DFT-HSE06 run on 4H-carborundum, vanadium atom occupying a Si lattice site paired with a F atom occupying a C lattice site, 4H polytype, charge +2, spin 1, on the hexagonal site of C and the quasi-cubic site of Si, about C1 symmetry, nucleus: C with 3 Si at 1.85 to 1.86 Å and 1 V at 1.99 Å, 1.99 Å from the atom with the most spin finished: isotropic ¹³C hyperfine coupling a = -14.7 MHz, axial ¹³C hyperfine coupling b (A∥ = a + 2b) = 0.18 MHz, net spin on the atom (in its Voronoi cell) = -0.018 electrons, net s spin on the atom (in its PAW sphere) = -0.005 electrons, net p spin on the atom (in its PAW sphere) = -0.027 electrons
DFT-r2SCAN run on platinum monosilicide (100) (Pnma), MnP-type lattice, b < a < c, 16.8 Å slab in a relaxed 1×1 cell, cleavage between atomic planes with 0.81 Å separation, both surfaces ending in Si, the Pt atom 0.82 Å deeper than the outermost atom (remark: in r2SCAN the structure is unstable, or nearly so, even before it's strained) finished: outward displacement from the bulk site = 0.08 Å, lateral displacement from the bulk site = 0.00 Å, Bader charge = -1.30 e, shortest Pt-Si distance = 2.38 Å
DFT-HSE06 run on hafnium zirconate (Pc), (V_{O} + Y_{Zr}) complex, polar orthorhombic phase, Hf and Zr in alternate (001) planes, charge +2, spin 1/2, on the O site with 1 Hf and 2 Zr at a mean 2.11 Å, about C1 symmetry, nucleus: Hf with 7 O at 2.07 to 2.24 Å, 2.11 Å from the atom with the most spin finished: net spin on the atom (in its Voronoi cell) = -0.007 electrons, net p spin on the atom (in its PAW sphere) = -0.001 electrons, net d spin on the atom (in its PAW sphere) = -0.007 electrons
LAK on r2SCAN geometries run on amorphous mixed oxide of indium, gallium and zinc in the atomic proportions 2:1:2, In atom (neighbours O at 2.03, 2.13, 2.19 and 2.22 Å; H at 1.84 Å; nearest metal Zn at 3.12 Å; 1.84 Å from the defect) at an O vacancy holding one H (charge 0; as H on metal; the missing O was bonded to 2 In and 1 Zn; nearest metals Zn at 1.8 Å, In at 2.2 Å, In at 2.3 Å, Zn at 2.9 Å and Ga at 3.5 Å) (remark: a learned potential made the glass; it may ionize in a larger cell; this form is never the stable one in HSE06) finished: net s spin on the atom (in its PAW sphere) = 0.026 electrons, net p spin on the atom (in its PAW sphere) = 0.024 electrons, net d spin on the atom (in its PAW sphere) = 0.003 electrons
DFT-r2SCAN run on Ga2O3 in the amorphous phase, O atom (bonded to 3 Ga at 1.85 to 1.86 Å), undefected host, quenched structure no. 7 (remark: such values missed their lab check; a learned potential made the glass) finished: quadrupole coupling C_Q of ¹⁷O = 3.66 MHz, field-gradient asymmetry η = 0.66
r2SCAN+rVV10 run on α-cristobalite SiO2(101) with 4.9 single silanols per nm², reaction O-SiH2(OH)* + H2O → O-SiH(OH)2* + H2 (co-reactant's ligand exchange; following O-H* + SiH2(NEt2)2 → O-SiH2(NEt2)* + HNEt2 and then O-SiH2(NEt2)* + H2O → O-SiH2(OH)* + HNEt2; the grafted Si is bonded to one O of the surface), 1.63 nm² cell finished: highest occupied level of the slab (after the step, with any gaseous product gone, relative to vacuum) = -8.19 eV, lowest unoccupied level of the slab (after the step, with any gaseous product gone, relative to vacuum) = -1.48 eV, change in the cell's outward dipole (after the step, with any gaseous product gone, from the surface before the step) = 0.01 e Å
rev-vdW-DF2 run on Ir(MeCp)(chd) adsorbed on Ir(211) precovered with 7.7 O per nm², 1.82 nm² cell, chd: 1,3-cyclohexadiene (remark: this method missed its lab check on clean surfaces; an adsorbate's ring lies on the surface, and has nearly left its metal; an adsorbed state may be short-lived; it binds differently on the clean surface) finished: change in adsorption energy from the clean surface (positive if weaker) = 2.58 eV
r2SCAN+rVV10 run on MgCl2(10-14), ligand transfer Cl* + Ga(CH3)3 → CH3* + GaCl(CH3)2, which hands CH3 to a top Mg atom (originally bonded to 5 Cl), 1.56 nm² cell (remark: not checked against measurements) finished: adsorption energy before reaction (negative if bound) = -0.85 eV, reaction energy (from the separated reactants to the separated products) = 1.12 eV
DFT-HSE06 run on monoclinic hafnium(IV) oxide, (V_{O} + Ba_{Hf}) complex, charge -3, spin 1/2, on the O site with 3 Hf at a mean 2.08 Å, about C1 symmetry, nucleus: Hf with 7 O at 2.11 to 2.24 Å, 3.23 Å from the atom with the most spin (remark: hardly checked against measurements for such a metal; the orbital term is left out, and may be large; the isotropic part lacks core polarization) finished: principal ¹⁷⁷Hf hyperfine value (smallest in size) = -1.91 MHz, principal ¹⁷⁷Hf hyperfine value (middle in size) = -14.8 MHz, principal ¹⁷⁷Hf hyperfine value (largest in size) = -16.1 MHz
DFT-r2SCAN run on IrSi (Pnma), Na on Ir's site finished: Bader charge of Na = 0.76 e, magnetic moment of Na = 0 μB, relaxation volume = 6.5 Å³, shortest Na-Si distance = 2.57 Å, shortest Na-Ir distance = 2.78 Å
DFT-HSE06 run on cubic scandium sesquioxide (Ia-3), V_{Sc}, Sc site type: 6 × O at mean 2.12 Å, spin polarization 0 μB at q = -1 and 1 μB at q = -2, metastable minimum used for q = -2 (remark: one charge is never the lowest (negative U); a lower electronic state was found; the carrier changes its orbital on the way; one vibration describes it poorly; from an extrapolated curve; such barriers missed their lab check, and real ones can be far lower) finished: classical capture barrier from the configuration-coordinate curves (electron capture at charge -1) = 0.04 eV
LC-ωPBE-D3(BJ)/SMD//B3LYP-D4 with no outer waters run on reaction of [Ga(C6H5N3)(H2O)5]³⁺ with C6H5N3 in water to yield [Ga(C6H5N3)2(H2O)4]³⁺ and H2O, ligand, in any protonation state: benzotriazole (remark: the same calculation in ωB97M-V/SMD missed its lab check; the method's mean absolute error on like measurements is 10.4 log units) finished: log10 of the binding constant at 25 °C = 2.7
DFT-r2SCAN run on amorphous mixed oxide of indium, gallium and zinc in the atomic proportions 2:3:1, Ga atom (with a share of the trapped electrons; neighbours O at 1.85, 1.90 and 1.93 Å; nearest metal Ga at 2.44 Å; 1.69 Å from the defect) at an O vacancy (charge 0; the missing O was bonded to 1 In and 2 Ga; nearest metals Ga at 1.7 Å, Ga at 1.8 Å, In at 2.6 Å, In at 3.2 Å and Zn at 3.5 Å) (remark: such values missed their lab check; a learned potential made the glass) finished: quadrupole coupling C_Q of ⁷¹Ga = -13.2 MHz, field-gradient asymmetry η = 0.85
r2SCAN ΔSCF on r2SCAN+rVV10 geometries run on adsorbate-free Rh(111), surface Rh atom (bonded to H and 9 Rh, and to N of the adsorbate; 0.2 Å above the adsorbate-free surface's top heavy atom) beside the adsorbed product of the step NH3 → NH2* + H* (NH3 dissociates at a bond to H), adsorbed at a surface density of 1.01 × 10¹⁴ per cm² (remark: the product may have lower forms) finished: core-level Rh 3d5/2 binding energy (from the Fermi level, calibrated to one measured line) = 307.22 eV, core-level Rh 3d5/2 binding-energy shift (relative to the substrate's own line) = 0.00 eV, initial-state part of the Rh 3d5/2 shift (relative to the substrate's own line) = -0.16 eV, final-state (screening) part of the Rh 3d5/2 shift (relative to the substrate's own line) = 0.16 eV
DFT-r2SCAN run on amorphous oxide of Ga and Zn in the atomic ratio 2:1, Zn atom (bonded to 4 O; 3.32 Å from the defect) at interstitial H (charge +1; as a hydroxyl; nearest metals Ga at 2.3 Å, Zn at 2.6 Å, Zn at 2.6 Å, Ga at 3.0 Å and Zn at 3.3 Å) (remark: not checked against measurements; a learned potential made the glass; without the cell's charged background, about 0.2 eV higher per unit of positive charge; with the core hole its sign may differ) finished: initial-state Zn 1s binding-energy shift (relative to its element's mean in the defect-free film) = -0.32 eV, initial-state Zn 1s binding-energy shift (relative to the same atom without the defect) = -0.08 eV
DFT-HSE06 run on •N≡Ga3 dangling bond with an added F, near the interface of SiO2 on polar-face Al0.25Ga0.75N, d = 1.1 Å into Al0.25Ga0.75N, interface 2: N-polar Al0.25Ga0.75N(000-1)/SiO2 (remark: one site in one model) finished: net spin moment (charge state 0) = 0.00 μB, length of the F atom's shortest bond, to N (charge state 0) = 1.449 Å, intrinsic atomic orbital (IAO) charge of the F atom (charge state 0) = -0.19 e